First-principles data

Q: What does r2SCAN give for tetragonal PbTiN2 (lead titanium nitride) (P4/nmm, no. 129) (remark: doubtful)?
A: The shortest distance from Pb to its first shell of neighbours is 2.417 Å and the longest distance from Pb to its first shell of neighbours is 2.417 Å.

Task: estimate the PBE result for PbGa2O4 (Cc).
Answer: shortest distance from Pb to its first shell of neighbours 2.308 Å and longest distance from Pb to its first shell of neighbours 2.437 Å

Task: estimate the PBEsol result for monoclinic AuHgPbP2 (gold mercury lead phosphide) (Cm, no. 8).
Answer: shortest distance from Pb to its first shell of neighbours 2.893 Å and longest distance from Pb to its first shell of neighbours 3.654 Å

Task: estimate the PBEsol result for monoclinic PbGe5 (lead germanide) (P21, no. 4).
Answer: shortest distance from Pb to its first shell of neighbours 2.786 Å and longest distance from Pb to its first shell of neighbours 2.865 Å